formula; symmetry; case; theory; remark; Zn–P nearest-neighbour bond length for charge +2 [Å]; Zn–P nearest-neighbour bond length for charge +1 [Å]; Zn–Al nearest-neighbour bond length for charge 0 [Å]
cubic indium aluminum phosphide (InAl3P4); P-43m, no. 215; Zn interstitial, ordered alloy; DD-RSH-CAM; this charge state isn't settled; 2.37; 2.39; 2.55